Calculated properties

Q: What does PET-MAD-S 1.6 (machine-learned potential) give for the (110) face of PdAuAgCu (P4mm) (film 6.1 angstroms in thickness)?
A: The surface energy is 1.34 J/m2.

Q: What does r2SCAN give for a V_{As} (q = 0) center (site 4 of 6) in In₂Ga₅As₆Sb (Cm) (42-site supercell, all Δμ = 0 relative to the elemental phases) (remark: doubtful: it includes the strain energy of another functional's geometry)?
A: The defect formation energy is 3.38 eV.

Q: What does HSE06 give for NdSBr (P21/c)?
A: The computed band gap is 3.36 eV.

Q: What does PBEsol+DMFT give for the (110) face of Gd₃CuO₆ (P-1) (film 11.8 angstroms in thickness)?
A: The largest lasting moment of a d shell in the paramagnet is 0.031 μB and the largest instantaneous moment of a d shell is 0.812 μB.